Crystal; Symmetry; Functional; Result
scandium hafnium niobium nitride Sc4Hf3NbN8; R-3m; r2SCAN; "absorption of a small sphere in water (400 to 700 nm) 45 μm²/μm³; absorption of a small sphere in water (700 to 1350 nm) 3.5 μm²/μm³"
GdBrCl2; C2/m; r²SCAN+rVV10 shifted to the HSE06 gap; "onset of direct absorption at 1 per μm 5.66 eV; calculated onset above band gap 0.37 eV; onset of direct absorption at 10 per μm 5.76 eV; direct absorption at 589 nm 0.00 per μm; efficiency of an ideal solar cell 0.5 μm thick by direct absorption 0.0 %"